CaO6SrTi2 (#63); r2SCAN meta-GGA; computed Kane energy at the minimum direct band gap 0.00 eV
Cl6LiRb2Sc (#225); r2SCAN+rVV10; computed Kane energy at the minimum direct band gap 0.00 eV
BiLiS2 (#164); r2SCAN+D4; computed Kane energy at the minimum direct band gap 0.22 eV; computed absorption onset relative to the band gap 0.55 eV
Cs3I9S4 (#3), gap: HSE06, wavelength: 589, thickness: 500; r2SCAN+rVV10; computed Kane energy at the minimum direct band gap 0.20 eV
titanite-type CaGeO5Ti (#14); r2SCAN meta-GGA; computed Kane energy at the minimum direct band gap 0.38 eV
monoclinic NaSbS2 (C2/c); r2SCAN+rVV10; computed Kane energy at the minimum direct band gap 0.00 eV
Rb2Te2 (#55); r2SCAN+rVV10; computed Kane energy at the minimum direct band gap 0.00 eV
I4Na2Sn (#12), gap: HSE06, wavelength: 589, thickness: 500; r2SCAN meta-GGA; computed Kane energy at the minimum direct band gap 2.97 eV
FNb3O7 (#35); r2SCAN meta-GGA; computed Kane energy at the minimum direct band gap 0.02 eV
F6Hg3Sn (#12); r2SCAN meta-GGA; computed Kane energy at the minimum direct band gap 3.23 eV
BrNaPbSe (#129), gap: HSE06, wavelength: 589, thickness: 500; r2SCAN meta-GGA; computed Kane energy at the minimum direct band gap 2.32 eV
Cl2HgLi2 (#139); r2SCAN+rVV10; computed Kane energy at the minimum direct band gap 6.32 eV